Calculated properties

Zr<sub>5</sub>NbC<sub>5</sub> (C2/m); HSE; computed energy band gap 0.00 eV